Calculated properties

| compound | space group | case | theory | remark | result |
|---|---|---|---|---|---|
| 4H-SiC | P63mc | B on C's site next to Si on C's site, in its lowest form at each charge | DD-r²SCAN | not checked against measurements | relaxation volume (charge 0) 19.3 Å³; slope of the formation energy with tensile biaxial strain in the (001) plane (charge 0) -447 meV/%; slope of the formation energy with tensile strain under uniaxial stress along [100] (charge 0, minimum over orientations) -230 meV/%; slope of the formation energy with tensile strain under uniaxial stress along [100] (charge 0, maximum over orientations) -84 meV/% |
| ferroelectric orthorhombic HfO₂ | - | Ta(Hf)-La(Hf) associate, most stable geometry for each charge state | r2SCAN | not checked against measurements | relaxation volume (charge 0) 11.3 Å³; slope of the formation energy with tensile biaxial strain in the (001) plane (charge 0) -214 meV/%; slope of the formation energy with tensile strain under uniaxial stress along [100] (charge 0) -67 meV/% |
| zinc-blende GaAs | F-43m | interstitial Ge, in the lowest form on its migration path | HSE06 | the same calculation in r2SCAN missed its lab check | relaxation volume (charge 0) 29.0 Å³ |